[LDA] ordered GaSe0.5S0.5 [R3m, no. 160], 2D slab, layer number N = 1: ΔHf = -0.63 eV/atom